formula  space group  system  method  remark  result
In5Ga3Bi8  No. 12  -  HSE12s  -  density of states within about 0.4 eV of the Fermi energy 0.529 states/eV per atom
Pb3SnHg2Te6  No. 65  -  vdW-DF3-opt2  -  density of states within about 0.4 eV of the Fermi energy 0.359 states/eV per atom
UGa  P-6m2  -  r2SCAN  -  density of states within about 0.4 eV of the Fermi energy 1.305 states/eV per atom; spin polarization near the Fermi level 32.57 %
In2TiN3  No. 65  -  HSE06  -  density of states within about 0.4 eV of the Fermi energy 0.174 states/eV per atom
LaSbS  No. 59  in the unit cell of LaAsS  vdW-DF-C09  doubtful  density of states within about 0.4 eV of the Fermi energy 0.103 states/eV per atom
WRu6Ti5  No. 65  -  HSEsol  -  density of states within about 0.4 eV of the Fermi energy 0.348 states/eV per atom
La4Ni6Rh2SiGe7  No. 121  -  r2SCAN  -  density of states within about 0.4 eV of the Fermi energy 0.581 states/eV per atom; Voigt–Reuss–Hill shear modulus 50.89 GPa; Hill Young's modulus EH 134.4 GPa; single-crystal elastic constant C11 156.8 GPa; single-crystal elastic constant C12 112.1 GPa; single-crystal elastic constant C13 102.0 GPa
USbBi  No. 129  biaxially strained by +3.6% in the (001) plane, cell otherwise fixed  LDA  -  density of states within about 0.4 eV of the Fermi energy 2.485 states/eV per atom; largest local spin magnetic moment μ_spin 2.067 μB
Ni2Pd4Cu3Al3  P3m1  on the lattice of Ni2Pd4Cu3Sn3  PBEsol  -  density of states within about 0.4 eV of the Fermi energy 0.606 states/eV per atom
Hf5S2Se4Te4  No. 156  -  rev-vdW-DF2  -  density of states within about 0.4 eV of the Fermi energy 0.254 states/eV per atom
Bi8SeS5  No. 12  -  mBEEF  -  density of states within about 0.4 eV of the Fermi energy 0.199 states/eV per atom
HfTiAg10  No. 139  -1% axial strain in the [001] direction  HSE06  -  density of states within about 0.4 eV of the Fermi energy 0.469 states/eV per atom; elastic strain energy 0.250 meV/atom; uniaxial stress (+ tensile, − compressive) -0.548 GPa
TaNb2Ni2Al7  No. 8  -  optB86b-vdW  -  density of states within about 0.4 eV of the Fermi energy 0.609 states/eV per atom
TiPtTe4  No. 164  -  optB88-vdW  -  density of states within about 0.4 eV of the Fermi energy 0.580 states/eV per atom
LiAu2F4  No. 227  -  LDA  -  density of states within about 0.4 eV of the Fermi energy 1.351 states/eV per atom
K2OsRuF12  No. 5  -  r2SCAN  doubtful: a missing or small moment may come from starting with too little spin, or none  density of states within about 0.4 eV of the Fermi energy 1.049 states/eV per atom
MnAu8Cu2  No. 12  -1.5% (100) biaxial strain  r2SCAN  -  density of states within about 0.4 eV of the Fermi energy 0.283 states/eV per atom; spin polarization near the Fermi level -4.45 %; largest local spin magnetic moment μ_spin 4.373 μB; elastic strain energy 2.401 meV/atom; average in-plane stress (σxx + σyy)/2 (tensile > 0) -1.418 GPa
MnNi2  No. 11  -1.5% axial strain in the [100] direction  PBEsol  -  density of states within about 0.4 eV of the Fermi energy 1.283 states/eV per atom; largest local spin magnetic moment μ_spin 2.679 μB; elastic strain energy 2.038 meV/atom; uniaxial stress (+ tensile, − compressive) -3.931 GPa
Pd6AlSb  No. 38  -  r2SCAN  -  density of states within about 0.4 eV of the Fermi energy 0.432 states/eV per atom
Ti10TaNb  No. 12  +3.6% (001) biaxial strain  HSE06  -  density of states within about 0.4 eV of the Fermi energy 1.101 states/eV per atom; elastic strain energy 14.65 meV/atom; average in-plane stress (σxx + σyy)/2 (tensile > 0) 3.857 GPa
Ti3Rh6SnPb2  No. 71  in the unit cell of Ti3Rh6SnGe2  HSE06  -  density of states within about 0.4 eV of the Fermi energy 0.241 states/eV per atom
Ni2Cu7Sn3  P3m1  -  TM  -  density of states within about 0.4 eV of the Fermi energy 0.318 states/eV per atom
V2Sn3S6Se4  No. 156  -  rev-vdW-DF2  doubtful: the cells may differ in a second way, such as a distortion that only some of them made, so their differences needn't come from the stated change  density of states within about 0.4 eV of the Fermi energy 0.416 states/eV per atom
FeGa4  P4/mmm  -  LDA  -  density of states within about 0.4 eV of the Fermi energy 0.664 states/eV per atom; spin polarization near the Fermi level -24.08 %; largest local spin magnetic moment μ_spin 1.149 μB